{"compound": "Ti8AlC4", "space_group": "No. 12", "system": "neutral Al-on-C antisite, 26-atom cell, from the pure elements", "method": "PBEsol", "remark": "doubtful: it relaxed to a cell whose proportions differ from the given one's by over 8%", "defect formation energy [eV]": 5.30}
{"compound": "CoPdAu2In", "space_group": "No. 156", "system": "neutral Co-on-Au antisite (8-fold site), 30-atom cell, from the pure elements", "method": "HSE06", "remark": "doubtful: it includes the strain energy of another functional's geometry", "defect formation energy [eV]": 0.31}
{"compound": "Mn7P4", "space_group": "P-6m2", "system": "neutral Mn vacancy (11-fold site), 33-atom cell, P-rich", "method": "r2SCAN", "remark": "doubtful", "defect formation energy [eV]": 0.82}
{"compound": "Pd4Ag", "space_group": "No. 166", "system": "neutral Ag vacancy defect, 35-atom cell, Pd-rich", "method": "PBEsol", "defect formation energy [eV]": 1.25}